When neutral Sb on the Lu site in LuSb2O4Cl (P4/mmm) (32-atom host supercell, chemical potentials taken from the elemental phases) is calculated with r2SCAN+D3(BJ), the energy of formation is 7.99 eV.

When a V_Y (q = 0) center (site 2 of 2) in AgPd₁₂Y₃ (No. 123) (pure-element reservoirs, 32-atom supercell) is calculated with DFT (PBEsol), the energy of formation is 5.42 eV.

We ran r2SCAN+SOC on a V_N (q = 0) center (site 6 of 7) in Al₆Ga₂N₇P (No. 156) (pure-element reservoirs, 48-atom supercell) (remark: doubtful: it includes the strain energy of another functional's geometry) and found that its energy of formation is 5.72 eV.

We ran SevenNet-0 (machine-learned potential) on a neutral Ba-on-Ca antisite in Ba7Ca (Fm-3m) (32-atom cell, Ba-rich) and found that its energy of formation is -0.36 eV.

We ran DFT-LDA on a V_Zn (q = 0) center in ZnCaSbH (No. 156) (pure-element reservoirs, 36-atom supercell) and found that its energy of formation is 1.77 eV.

When a V_Ga (q = 0) center (site 3 of 3) in AlGa₆As₇ (No. 44) (pure-element reservoirs, 28-atom supercell) is calculated with r2SCAN+D3(BJ) (remark: doubtful: it includes the strain energy of another functional's geometry), the energy of formation is 3.97 eV.

We ran DFT (PBEsol) on a V_O (q = 0) center in ZrHfO (No. 156) (pure-element reservoirs, 27-atom supercell) and found that its energy of formation is 5.23 eV.

We ran DFT (PBEsol) on a Cᵢ (q = 0) center in RuNbK₂O₆ (No. 225) (pure-element reservoirs, 30-atom supercell) and found that its energy of formation is 2.88 eV.

We ran HSE06 hybrid DFT on a V_Pd (q = 0) center (site 1 of 3) in Pd₅Te (No. 65) (36-site supercell, μ_Pd at the Pd-rich limit) (remark: doubtful: it includes the strain energy of another functional's geometry) and found that its energy of formation is 0.24 eV.

When a V_Mn (q = 0) center in CoMnB₂ (No. 26) (pure-element reservoirs, 32-atom supercell) is calculated with BEEF-vdW (remark: doubtful: it includes the strain energy of another functional's geometry), the energy of formation is 2.24 eV.

When an Oᵢ (q = 0) center in W₃V₂N₅ (No. 8) (pure-element reservoirs, 30-atom supercell) is calculated with MS0 (remark: doubtful: it includes the strain energy of another functional's geometry), the energy of formation is 4.91 eV.

When a Cd_Te (q = 0) center (next to 4 Cd) in ZnCd₃S₂Te₂ (No. 156) (pure-element reservoirs, 32-atom supercell) is calculated with BEEF-vdW, the energy of formation is 2.30 eV.

We ran r2SCAN+D3(BJ) on a V_Te (q = 0) center in a sheet of GeTiTe₃ (pure-element reservoirs, 30-atom supercell) (remark: doubtful: it includes the strain energy of another functional's geometry) and found that its energy of formation is 0.84 eV.

We ran r2SCAN meta-GGA on a V_Sn (q = 0) center in Sn₃Rh₆SrAs (No. 187) (pure-element reservoirs, 33-atom supercell) and found that its energy of formation is 3.41 eV.

When an Ag_Bi (q = 0) center in BiAgLa₂ (No. 123) (pure-element reservoirs, 32-atom supercell) is calculated with HSE06 hybrid DFT (remark: doubtful: it includes the strain energy of another functional's geometry), the energy of formation is 1.86 eV.

We ran DFT (PBEsol) on a neutral B interstitial in La2Au3Al4Si2 (Cmmm) (33-atom cell, from the pure elements) and found that its energy of formation is 1.69 eV.